First-principles data

Mg2VO3(PO4) (Cm, No. 8)
functional: DFT (r2SCAN)
high-frequency relative permittivity: 3.29
lattice contribution to the static dielectric constant: 6.60
refractive index: 1.81
Δn: 0.105
sub-gap reflectivity R: 0.083
optical polarizability: 12.9 Å³ per formula unit

Hf5Ga2C3 (R-3m)
functional: DFT (r2SCAN)
calculated band-gap energy: 0.00 eV